Crystal; Case; Method; Bond order (Wiberg) of the Zn–Se linkage to the departing fragment; net atomic charge of the zinc centre from intrinsic atomic orbitals [e]; Partial charge on the leaving selenium from intrinsic atomic orbital analysis [e]
the intermediate in the aqueous oxidation of the Zn-Se bond of Zn(OH)(H2O)2-SeH (a cluster model of ZnSe) by H2O2; "3 further explicit waters, etchant at 1 mol/L, multistep oxidation; at this point: with the bond whole and a new group other than water on the metal"; ωB97M-V/SMD//B3LYP-D4; 0.39; 1.46; -0.80